PBE+D3(BJ) run on monoclinic AlGa2Li3S6 [C2] finished: static dielectric constant = 9